Task: estimate the HSE06 + SOC result for Al0.875Ga0.125N/GaN on GaN(0001) (remark: this method failed a lab check: barrier for holes).
Answer: valence-band offset (Al0.875Ga0.125N minus GaN) -0.474 eV

Q: What does r²SCAN+rVV10 give for tetragonal BaTiO3(100)/chalcopyrite MgGeP2(001)?
A: The closest atomic contact across the interface is 1.71 angstrom.

Q: What does DFT-r2SCAN give for the interface between crystalline CdMo and amorphous Al2O3 (remark: a learned potential made the glass)?
A: The work function of the separated electrode is 3.887 eV and the unrelaxed W_sep is 1.354 J m-2.

Q: What does r²SCAN with HSE06's opening give for a-SiO2/largely crystalline HfO2 with an oxide layer holding 3.6×10¹⁴ Lu cations per cm² (remark: a learned potential made the glass; this method failed its lab check)?
A: The calculated Eg(slab) is 4.975 eV.

Q: What does DFT-r2SCAN give for Cr3Si on amorphous HfO2 (remark: a learned potential made the glass)?
A: The work function of the separated electrode is 4.201 eV and the unrelaxed W_sep is 1.918 J m-2.

Task: estimate the r²SCAN+rVV10 with HSE06 band edges result for H-phase Ti2AlN(0001) on a cubic CsAu(110) substrate (remark: this method failed a lab check: a barrier's change between two metals on one substrate).
Answer: Schottky barrier Φn -0.18 eV and Schottky barrier Φp 1.25 eV

Task: estimate the r²SCAN+rVV10 result for the Rh(111)/SrHfO3(001) interface.
Answer: film–substrate separation 1.73 angstrom

Q: What does r²SCAN+rVV10 give for hexagonal MnSb(10-10)/hexagonal Hf5Al3N(10-10)?
A: The interface separation energy is 2.33 J m-2, the closest atomic contact across the interface is 2.65 angstrom and the work function of MnSb minus that of Hf5Al3N is -0.01 eV.